Simulation summary

formula, space group, case, theory, remark, result
rock salt Zn0.67Mg0.33O with Li on 8.33% of the cation sites and compensating vacancies on 4.17% of the O sites, -, "stress-free, one quasi-random Zn28Mg16Li4O46 cell", HSE06 on r²SCAN+rVV10 geometries, the same calculation in r2SCAN+rVV10 missed its lab check, ΔE vs. wurtzite (B4) 64.6 meV per formula unit
the reactant complex of the gas-phase protolysis Ni(tmeda)Cl2 + CH3CH(CH3)OH → Ni(CH3CH(CH3)O)(tmeda)Cl + HCl, -, triplet; tmeda: tetramethylethylenediamine, PBE0-D3(BJ)//ωB97X-D3(BJ), not checked against measurements, H − H(separated reactants) at 298 K -57.8 kJ/mol
gaseous V(NCO)4, -, name: tetrakis(isocyanato)vanadium, ωB97M-V//ωB97X-D3(BJ), -, V 3d contribution to the hole orbital after ionisation without geometry relaxation 63 %; N 2p contribution to the hole orbital after ionisation without geometry relaxation 18 %; O 2p contribution to the hole orbital after ionisation without geometry relaxation 9 %; C 2p contribution to the hole orbital after ionisation without geometry relaxation 7 %; rms radius of the hole orbital for vertical ionization 1.8 angstrom
a-In–Ga–Zn–O with cation ratio In:Ga:Zn = 1:4:1, -, "In atom (bonded to 5 O at 2.12 to 2.18 Å), pristine structure from quench run 5", DFT (r2SCAN), "such values missed their lab check, which had only other elements; a learned potential made the glass", nuclear quadrupole interaction constant C_Q(¹¹⁵In) -189 MHz; EFG asymmetry parameter η 0.80
β-Si₃N₄, -, "substitutional Tc impurity at the Si site (TcSi), net spin moment: 2 μB for charge +1, 1 μB for charge 0", DFT (r2SCAN), such values missed their lab check, "Franck–Condon relaxation energy in charge state +1 after a vertical transition from charge state 0 0.56 eV; Huang-Rhys parameter for charge state +1, from the relaxed geometry of charge state 0 9.2; effective mode energy in charge state +1, one-dimensional +1/0 configuration coordinate 46 meV; Franck–Condon relaxation energy in charge state 0 after a vertical transition from charge state +1 0.56 eV; Huang-Rhys parameter for charge state 0, from the relaxed geometry of charge state +1 9.2; effective mode energy in charge state 0, one-dimensional +1/0 configuration coordinate 47 meV"
ordered Mg₀.₅Zn₀.₅Se, "P4̄m2, #115", "substitutional Pb impurity at the Zn site (PbZn), ordered alloy", DD-RSH-CAM, -, free-to-bound emission linewidth at room temperature (electron capture in charge state +1) 0.36 eV
non-crystalline Ga-Zn oxide of metal composition Ga:Zn = 1:5, -, "O atom (bonded to 4 Zn; 2.85 Å from the defect) at interstitial H (charge -1; as a hydroxyl; nearest metals Zn at 2.4 Å, Zn at 2.6 Å, Zn at 2.7 Å, Zn at 2.7 Å and Zn at 2.7 Å)", LAK on r²SCAN geometries, "such values missed their lab check; a learned potential made the glass; metals trap two of the electrons, and in HSE06 such forms are almost never as stable as charge +1; includes a lasting rearrangement of the glass", ¹⁷O quadrupole coupling constant (C_Q) -1.75 MHz
a-In–Ga–Zn–O with cation ratio In:Ga:Zn = 4:1:1, -, "O atom (neighbours Ga at 2.01 Å (which has 6 O), In at 2.14 Å (5 O), In at 2.19 Å (6 O)), quenched sample #5, defects: none, rearranged to lower energy, broadening: 1 eV, energy calibration: measured ZnO peak", LAK with a full core hole on r²SCAN geometries, not checked against measurements; a learned potential made the glass, "O K-edge absorption cross section at the 1st of 5 peaks 0.77 Mb; O K-edge XANES peak height (absolute cross section, 2nd of 5 peaks) 0.71 Mb; O K-edge XAS peak height (absolute cross section, 3rd of 5 peaks) 0.62 Mb; O K-edge NEXAFS peak height (absolute cross section, 4th of 5 peaks) 0.70 Mb; O K-edge NEXAFS peak height (absolute cross section, 5th of 5 peaks) 0.38 Mb"
a-HfO₂ (6.7 OH/nm²), -, "Ta atom (in C12H29N3Ta; bonded to 3 N, and to 2 O of the surface) of the adsorbed product of the step O-H* + Ta(NtBu)(NEt2)3 → O-Ta(NtBu)(NEt2)2* + HNEt2, θ = 0.84 nm⁻²", r²SCAN ΔSCF on r²SCAN+rVV10 geometries, "not checked against measurements; one small patch, and a learned potential made the glass; the product may have lower forms; less sure for a transition metal in a compound", core-level Ta 4f7/2 binding-energy shift (relative to Ta bonded to 4 N in gaseous Ta(NtBu)(NEt2)3) -0.27 eV; initial-state part of the Ta 4f7/2 shift (relative to Ta bonded to 4 N in gaseous Ta(NtBu)(NEt2)3) 0.44 eV; final-state (screening) part of the Ta 4f7/2 shift (relative to Ta bonded to 4 N in gaseous Ta(NtBu)(NEt2)3) -0.71 eV
the reaction SiHCl3* → SiHCl2* + Cl* on Ru/Si-terminated CsCl-type RuSi(110) precovered with 3.1 PF3 per nm², -, 0.97 nm² cell, RPBE//rev-vdW-DF2, not checked against measurements, "reaction energy relative to isolated adsorbed species, without coadsorbate interactions 0.31 eV"
ordered Hf₀.₅Zr₀.₅O₂, "Pc, #7", "pair made of a substitutional Al impurity at the Hf site and a substitutional W impurity at the Hf site (AlHf–WHf), polar orthorhombic phase, Hf and Zr in alternate (001) planes, charge 0, spin 1/2, about C1 symmetry, nucleus: O with 1 W at 1.94 Å, 1 Zr at 2.21 Å and 1 Hf at 2.24 Å, 1.94 Å from the atom with the most spin", DD-PBE0 on HSE06 geometries, -, isotropic ¹⁷O hyperfine constant A_iso 0.16 MHz; A_dip(¹⁷O) (A∥ = A_iso + 2A_dip) -9.27 MHz; eQV_zz/h at the ¹⁷O nucleus 3.77 MHz; Voronoi spin population of the atom 0.063 electrons
(101)-oriented alpha-cristobalite SiO₂ with a silanol number of 4.9 OH/nm2 (all single silanols), -, "reaction O-SiH3* + O → O-SiH2* + OH (hydrogen abstraction by a radical; following O-H* + SiH3(NiPr2) → O-SiH3* + HNiPr2; the grafted Si is bonded to one O of the surface), 1.63 nm² supercell", HSE06-D3(BJ)//r²SCAN+rVV10, not checked against measurements; its electronic state is in doubt, ΔE_rxn from separated reactants to products still adsorbed on the surface -0.95 eV; volatile by-product desorption energy 0.41 eV